At the PBEsol at r2SCAN's lattice level, a Si_i center in diamond cubic elemental silicon in Fd-3m (-1 charge state, C_2v configuration) shows a shortest Si–Si bond length at the defect (64-site supercell, single k-point) of 2.282 Å.
According to r2SCAN+rVV10, a surface Si atom (bonded to Si and 4 Ti, and to Al of the adsorbate; 0.2 Å below the adsorbate-free surface's top heavy atom) beside reacted AlMe2Cl (inserted into a surface bond) on pristine C54 TiSi2(001) (surface coverage 0.64 nm⁻²) (remark: the thin slab distorts; the surface is metastable, as it has a lower form; other products may be lower) has a d(Si–Si) of 2.37 Å, a Si-Ti bond length (min) of 2.55 Å, a d_max(Si–Ti) of 2.77 Å and a Si(surface)-Al(adsorbate) bond distance of 2.65 Å.